Computed values

[DFT-HSE06] LiO2 [Pbca] (remark: doubtful: it includes the strain energy of another functional's geometry): formation energy from the elements = -0.8 eV/atom
[optB86b-vdW] orthorhombic La3Pd [Cmcm, no. 63] (remark: doubtful: it includes the strain energy of another functional's geometry): formation energy from the elements = -0.4 eV/atom
[PET-MAD-S 1.6 (machine-learned potential)] tetragonal Pb3Sn2S3Se2 [I4mm, no. 107]: formation energy from the elements = -0.6 eV/atom
[DFT-HSE06] trigonal Ag9In5 [P3m1, no. 156]: formation energy from the elements = 0.1 eV/atom